| formula | space group | case | functional | remark | result |
|---|---|---|---|---|---|
| PbHgTe2 | C2/m, No. 12 | - | SevenNet-0 (machine-learned potential) | - | formation energy per atom -0.24 eV per atom |
| Sc2MnAgC | P4/mmm | - | r2SCAN meta-GGA | not the ground state; doubtful | formation energy per atom -0.44 eV per atom |
| Ni2Cu7Sn3 | P3m1 | at 10 GPa | r2SCAN meta-GGA | - | volume 12.9 Å^3/atom |
| PdInF6 | P-1 | +1.2% uniaxial strain along [100] | DFT (PBEsol) | doubtful: the average over energy may be far from the value at the Fermi level itself, and can even change the other way | density of states N(E) averaged over approximately E_F ± 0.2 eV 0.587 states/eV per atom |